Simulation summary

[AM05] Ir2TaZr [P4/mmm], Ru incorporated on the Ir sublattice, on 1 of 16 sublattice sites: density of states within about 0.4 eV of the Fermi level = 0.731 states/eV per atom
[DFT (r2SCAN)] Ba2Cu4Zn5 [C2/m], (001) surface, film thickness 6.2 Å (remark: doubtful): density of states within about 0.2 eV of the Fermi level = 0.601 states/eV per atom
[HSE12] MnN [I4/m], (110) surface, 5.3 Å film: calculated band gap = 0.00 eV
[SevenNet-0 (machine-learned potential)] AsF5ORb2 [I4mm] (remark: without LO-TO splitting): highest zone-center phonon = 836 cm-1
[r²SCAN+D3(BJ)] F2MnS6 [C2/m], two-dimensional structure, 1 monolayer (remark: not the ground state): magnetic moment = 0.56 μB/atom
[SevenNet-0 (machine-learned potential)] LaLuCu2O2Se2 [P4mm], P substituting for Se (site 2 of 2), 1 in 8: substitution energy = 0.94 eV
[hybrid DFT (HSE06)] AlCoIrMn [F-43m], (110) surface, film thickness 10.3 Å (remark: doubtful: it includes the strain energy of another functional's geometry): surface energy = 1.95 J/m2
[hybrid DFT (HSE06)] Ag2S6TeV3 [P-62m], (10-10) surface, film thickness 4.7 Å (remark: doubtful: it includes the strain energy of another functional's geometry): surface energy = 0.92 J/m2